DFT results

Crystal, Space group, System, Theory, Remark, Result
gas-phase protolysis Pt(CH3)3Cp + CH3OH → Pt(CH3O)(CH3)2Cp + CH4, -, -, r²SCAN-D4//ωB97X-D3(BJ), the same calculation in ωB97M-V missed its lab check on activation energies, "ΔH‡ (298 K, singlet path, vs. separated reactants) 146.7 kJ mol⁻¹"
η-Nb3Ni2Si, -, cell and coordinates from the r²SCAN meta-GGA, LAK, -, mean Fermi velocity vF 1.52 ×10⁵ m/s
Ir3Li, No. 44, "relaxed using the r2SCAN functional, a the shortest axis and b the longest", r²SCAN + SOC + Boltzmann transport with a constant mean free path, the same calculation in r2SCAN missed its lab check, apparent carrier concentration from the magnitude of the mean Hall coefficient at 295 K 5.56 ×10²² cm⁻³; ratio of Hall mobility to mean free path (in nm) at 295 K 1.32 cm² V⁻¹ s⁻¹
bare TiN(100), -, "C atom (bonded to 3 H and C; one of 4 alike) of intact adsorbed SiH3(NiPr2), coverage 0.86 per nm²", r²SCAN ΔSCF on r²SCAN+rVV10 geometries, not checked against measurements, "initial-state C 1s CLS vs C bonded to 3 H and C in SiH3(NiPr2)(g), with the adsorbate-free surface work function Φ added -0.02 eV"
OH⁺ + WCl5 + 2e⁻ fragmentation channel of gas-phase WCl5(OH) under electron impact, -, -, B2GP-PLYP-D3(BJ)//ωB97X-D3(BJ), not checked against measurements, thermodynamic threshold (T = 0 K) 15.95 eV
"In-doped layered hexagonal GaN (33.3% of cation sites, layers held flat)", -, "film constrained in plane to the (0001) net of the wurtzite phase, equibiaxial strain +3%, alloy modeled by one Ga32In16N48 SQS", r²SCAN, not checked against measurements, a lattice parameter 3.403 Å; unit-cell parameter c 4.981 Å
clean (110) facet of rutile-structured TiO2, -, "reaction Ti(OCH3)* + CH3OH(g) → Ti(OCH3)2* + H* (on O) at a top Ti atom (originally bonded to 5 O), 1.15 nm² surface cell", RPBE//r²SCAN+rVV10, not checked against measurements; a state may be metastable; sensitive to the slab's thickness, reaction energy for uptake of the ligand 0.90 eV
otherwise H-passivated Si(001)-(2×1) surface, -, "band of the rock of SiH2 bonded to Cl and Ge (one mode per cell) at the reacting site after the step SiH2Cl2(g) → SiH2Cl* + Cl* (at neighbouring atoms of two dimers in one row (bare Ge and bare Ge)), cell area 2.4 nm²", GGA-PBEsol, the product may have lower forms, harmonic vibrational wavenumber ν̃ 444 cm-1
the reaction Ru(EtCp)2* → Ru(EtCp)* + (EtCp)* on Ru(0001) precovered with 1.3 (EtCp) per nm², -, 1.59 nm² cell, rev-vdW-DF2, DFT didn't follow the whole path, "breaking Ru-C bond distance at the TS 2.19 Å; imaginary frequency of the transition state (magnitude, rigid slab) 110 cm-1; Q_ads^TS (Bader, net) -0.37 e; ZPE correction to the forward barrier -0.11 eV"
inward diffusion of B at the Mo(110) surface, -, "1.8 B atoms/nm², from its most stable site on the surface to that up to 2.15 Å deep", r²SCAN+rVV10 + harmonic transition-state theory on rescaled rev-vdW-DF2 geometries and vibrations, not checked against measurements, log10 of the rate coefficient in 1/s at 200 °C -0.4; log10 of the rate coefficient in 1/s at 300 °C 1.9; log10 of the rate coefficient in 1/s at 400 °C 3.5
"amorphous mixed oxide of indium, gallium and zinc in the atomic proportions 1:1:4", -, "O atom (bonded to 1 In and 3 Zn; 2.99 Å from the defect) at an O vacancy (charge 0; the missing O was bonded to 1 Ga and 3 Zn; nearest metals Zn at 1.5 Å, Ga at 1.6 Å, Zn at 2.2 Å, Zn at 2.6 Å and Zn at 2.8 Å)", r²SCAN, "such values missed their lab check; a learned potential made the glass; includes a lasting rearrangement of the glass; the sign means little, as η is near 1", ¹⁷O quadrupole coupling C_Q (eQV_zz/h) -2.14 MHz; EFG asymmetry parameter η 0.98
reaction Al(acac)* → Al* + acac* on Al-terminated RuAl(100), -, acac: acetylacetonate, harmonic transition-state theory on optB88-vdW//rev-vdW-DF2, the same calculation in rev-vdW-DF2 missed its lab check on barriers, "log10 of the rate constant of the forward reaction in s⁻¹ at 200 °C 0.6; log10 of the rate constant of the forward reaction in s⁻¹ at 300 °C 3.1; log10 of the rate constant of the forward reaction in s⁻¹ at 400 °C 4.8; lg(k_rev/s⁻¹) at 300 °C, site-normalised, unit coverages 11.6"
crystalline InGaZnO4 (R3m) containing 7.7×10²⁰ cm⁻³ of substitutional Sb on 6.25% of the Zn positions, -, "gallium and zinc occupying different crystal layers, neutral dopant superlattice, r2SCAN cell parameters of the undoped host, site symmetry m (Cs), SOC excluded", r²SCAN, not checked against measurements; one dopant per cell can't show mixed charge states, number of free electrons donated by each dopant atom 1
"w-AlN(0001) capacitor (Mo(110) electrodes, shorted, V = 0)", -, "single-domain film of 10 cation layers, sharp interfaces, bcc Mo electrodes strained to the film lattice", r²SCAN+rVV10, this method missed its lab check; includes any change in the interface's bonding, "change in electron Schottky barrier height on polarization reversal (P away from minus toward the electrode) -0.65 eV; change in electron barrier height on polarisation reversal (away from the electrode minus towards it, rescaled to a thick film) -0.64 eV; effective charge-screening length l_eff -0.021 Å"
"amorphous mixed oxide of indium, gallium and zinc in the atomic proportions 1:4:1", -, O atom (of those within 4 Å) whose 1s level changes most at an O vacancy holding one H (charge -1; with two electrons trapped on metals), LAK ΔSCF on r²SCAN geometries, not checked against measurements; a learned potential made the glass; some sites may ionize in a larger cell; some sites include a lasting rearrangement of the glass; most sites are probably less stable than at charge +1, "O 1s XPS BE shift variability between sites (1 SD, n = 6) 0.36 eV"
gas-phase dissociative electron attachment e⁻ + HNEtMe → NEtMe⁻ + H, -, parent molecule: ethylmethylamine, r²SCAN-D4//ωB97X-D3(BJ), not checked against measurements, thermodynamic threshold (T = 0 K) 3.18 eV
intermediate formed during Cl⁻-induced Ta–O scission of the Ta2O5 model cluster TaO(OH)2-OTaO(OH)2 in water, -, "3 further explicit waters, etchant at 1 mol/L, a path on which the metal first binds the new group; at this point: with the bond whole and a new group other than water on the metal", B3LYP-D4/C-PCM, -, Ta–O distance to the leaving group 2.183 Å; Ta–Cl distance to the incoming group 2.702 Å; entering group–reaction centre–leaving group bond angle 80 degrees
"zinc- and hafnium-codoped wurtzite GaN, with 4.17% and 4.17% of cation sites occupied, respectively", -, "fully relaxed, single Ga44Zn2Hf2N48 SQS", r²SCAN+rVV10, not checked against measurements, ε⊥(0) relative to c at fixed strain 9.80; ε∥(0) for E ∥ c at fixed strain 11.01
gas-phase reaction SiMe(OMe)3 → Si(OMe)3 + Me, -, -, r²SCAN-D4//PBE0-D3(BJ), -, bond dissociation enthalpy (BDE) at 298 K 374.7 kJ mol⁻¹
AlI + Br⁻ channel of DEA to gaseous AlBrI, -, -, r²SCAN-D4//ωB97X-D3(BJ), not checked against measurements, thermodynamic threshold (T = 0 K) -0.56 eV
a-SiO2 with a surface OH coverage of 4.1 per nm², -, "reaction O-H* + Al(iBu)3 → O-Al(iBu)2* + isobutane (Al(iBu)3 = triisobutylaluminium), 1.45 nm² slab cell, gas phase at 10 Pa", transition-state theory on rev-vdW-DF2//r²SCAN+rVV10, this method missed its lab check on sticking probabilities; one patch of a glass that a learned potential made; the adsorbed and transition states count from slightly different forms of the surface; the reference surface relaxed to a lower form; the slab has a lower form, "lg(r_net / s⁻¹) per site, competing pathways excluded, T = 150 °C 4.3; lg(r_net / s⁻¹) per site, competing pathways excluded, T = 250 °C 4.2; lg(r_net / s⁻¹) per site, competing pathways excluded, T = 350 °C 3.8; lg(r_net / s⁻¹) per site, competing pathways excluded, T = 450 °C 3.0"
a-Al2O3 with a surface OH coverage of 7.2 per nm², -, "reaction C5H7O2* + H2 → Hacac + H* at a full inhibitor layer of acetylacetone (enol) (bound by Hacac + OH* → C5H7O2* + H2O; 3.6 per nm²), 1.11 nm² supercell", ωB97M-V//r²SCAN+rVV10, r2SCAN+rVV10 missed its lab check on layers' densities and losses; one patch of a glass that a learned potential made; the slab has a lower form, "ΔE‡ (from the adsorbed state) 1.78 eV; apparent activation energy relative to the separated reactants 1.61 eV; reaction energy with the products still adsorbed, referenced to the separated reactants 1.55 eV; energy of the separated products relative to the separated reactants 2.35 eV; energy cost of desorbing the volatile by-product 0.79 eV"
Cl at the S site of a free-standing 2H-phase Janus WSSe monolayer, -, -, r²SCAN+rVV10, such values missed their lab check, charge-state transition level (1+/0) referenced to the VBM 1.32 eV; donor ionization energy (1+/0) 0.53 eV; ε(+1/0) vs. vacuum -4.35 eV; acceptor ionization energy (0/1-) 2.06 eV; charge-state transition level (0/1-) under the CBM -0.21 eV; ε(0/-1) vs. vacuum -3.61 eV
bare TiN(100) compared with a-Si3N4 terminated by 4.3 NH2 and 4.3 NH groups per nm², -, "initial uptake of bis(ethylcyclopentadienyl)ruthenium after the inhibitor acetic acid (100 Pa; a layer with a one-molecule gap in each cell wherever it stays), precursor pressure of 10 Pa", transition-state theory on r²SCAN+rVV10 (no better than guessing on published processes), "this method missed its lab check on sticking probabilities; first steps on ideal surfaces, not a film's selectivity; one patch of a glass that a learned potential made; the limits are for a further step that takes 1 s or no time; the slab has a lower form; this approach missed its lab check on selectivity; uptake on Si3N4 is rough; uptake on TiN(100) is rough", lower bound on log₁₀(r_TiN(100)/r_Si3N4) at 150 °C 22.8; upper limit of the base-10 logarithm of the uptake rate on TiN(100) relative to Si3N4 at 150 °C 31.5